Compound & Symmetry & Case & Theory & Remark & Magnetic moment per atom [Bohr magnetons per atom] & experimental value \\
\hline
C$_6$GdRu$_{12}$ & No. 166 & - & PBE+U & - & 0.4 & - \\
Au$_4$Co$_2$Fe & No. 166 & - & PW91 & - & 0.9 & - \\
Co$_3$NaO$_{12}$Ti$_4$ & No. 71 & - & PBE+U & - & 0.1 & - \\
Al$_4$Fe$_4$Sr$_3$ & No. 217 & - & DFT-PBE & - & 0.6 & - \\
cobalt(II) selenide (CoSe) & No. 194 & same cell size and shape as TiSe & DFT-PBE & - & 0.5 & - \\
Hf2CoNiSi2 & R3m & +1% uniaxial strain along [0001], other dimensions held & DFT (LDA) & - & 0.0 & - \\
NiPS3 & C2/m & +3.6% uniaxial strain along [010], other dimensions held & PBE+D3(BJ) & not the ground state & 0.4 & - \\
AlMnPd$_2$ & No. 225 & same cell size and shape as MnCu$_2$Al & DFT-PBEsol & - & 1.0 & - \\
Co$_2$Fe$_2$Ni & No. 107 & shear strain of +3.6% between the [110] and [001] directions & DFT-PBEsol & - & 1.8 & - \\
FeNiPt$_2$ & No. 123 & - & vdW-DF-C09 & - & 1.2 & - \\
MnReS$_4$ & No. 10 & - & DFT-PBE & - & 0.1 & - \\
rubidium hexafluoromanganate(IV) (Rb$_2$MnF$_6$) & No. 225 & -0.8% biaxial strain parallel to (111) & DFT-r2SCAN & - & 0.3 & - \\
PtReSe4 & P3m1 & - & DFT (LDA) & - & 0.1 & - \\
LiFeNO4 & P212121 & - & DFT-r2SCAN & - & 0.0 & - \\
cobalt ferrite (CoFe$_2$O$_4$) & No. 227 & - & DFT (LDA) & - & 0.7 & saturation moment per atom = 0.529 μB (spinel, 0 K) \\
CdMnTe$_2$ & No. 65 & +1% biaxial strain parallel to (100) & DFT-PBEsol & - & 0.0 & - \\
CoFeO$_3$ & No. 148 & - & DFT-PBEsol & - & 0.7 & - \\
MoS$_2$Se$_2$V & No. 187 & - & DFT-r2SCAN & - & 0.2 & - \\
Rb4MnFe3F12 & Cmmm & - & DFT-r2SCAN & - & 0.8 & - \\
potassium nickel phosphate (KNiPO$_4$) & No. 33 & - & PBE+U & - & 0.0 & - \\
strontium manganite (SrMnO$_3$) & No. 194 & same cell size and shape as BaMnO$_3$ & DFT-r2SCAN & - & 0.6 & - \\
MnFe3Ni3Co & Pmm2 & at 3 GPa & DFT-r2SCAN & - & 2.0 & - \\
CoFe$_2$Pt & No. 47 & same cell size and shape as Fe$_2$PtPd & DFT-PBEsol & - & 1.9 & - \\
MnFePd6 & P4/mmm & - & DFT-PBEsol & - & 1.1 & - \\
CsMnO2 & Cmce & - & DFT-r2SCAN & - & 1.0 & - \\
Cs4Fe3NiF12 & Im-3m & - & PBE+U & - & 0.5 & - \\
D8₈ Mn$_5$Si$_3$ & - & - & DFT-PBE & - & 1.4 & - \\
Mn$_2$Te$_3$Zn & No. 164 & under uniaxial strain of -1.5% in the [0001] direction & DFT-PBEsol & - & 1.3 & - \\
CuF$_8$Mn$_3$ & No. 10 & - & AM05 & - & 0.3 & - \\
cubic SRO & No. 221 & - & DFT (LDA) & - & 0.2 & SrRuO3 (orthorhombic perovskite, Pnma): saturation moment per atom = 0.28 μB \\
Mn$_2$PdZn & No. 123 & +0.5% biaxial strain parallel to (001) & DFT-PBE & - & 0.0 & - \\
barium nickel fluoride (BaNiF$_4$) & No. 36 & under uniaxial strain of -1.5% in the [100] direction & DFT-PBEsol & - & 0.3 & - \\